compound  system  theory  remark  result
hydroxylated wurtzite-structure ZnO(10-10) slab with 3.0 on-top OH, 3.0 bridging OH and 3.0 H2O per nm²  reaction O-H* + Zr(NMe2)4 → O-Zr(NMe2)3* + HNMe2 (first ligand exchange), surface cell area 1.34 nm²  rev-vdW-DF2//r2SCAN+rVV10  not checked against measurements  energy of reaction between isolated reactants and isolated products -1.29 eV; energy change from the separated reactants to the separated products, at the energetically preferred site found -1.46 eV; reaction energy from separated reactants to adsorbed products, before desorption -1.34 eV; energy of desorption of the gaseous product 0.05 eV
the reaction H2O* → OH* + H* on Ir(111) precovered with 2.5 Me-amd per nm²  1.61 nm² cell, Me-amd: N,N'-dimethylacetamidinate  optB88-vdW//rev-vdW-DF2  not checked against measurements  reaction energy relative to isolated adsorbed species, without coadsorbate interactions 0.27 eV
the reaction AlBrI3* → AlI3* + Br* on Al-terminated D023-ZrAl3(110)  -  RPBE//rev-vdW-DF2  this method puts whole depositions too far uphill  reaction energy relative to isolated adsorbed species, without coadsorbate interactions -1.03 eV
bare rutile GeO2(110)  etch step HF(g) → F (on 1 Ge) + H (on 1 O) (HF splitting its H-F bond, starting over Ge and O), 1.07 nm² cell  HSE06-D3(BJ)//r2SCAN+rVV10  not checked against measurements; sensitive to the slab's thickness  product energy relative to the separated reactants -1.79 eV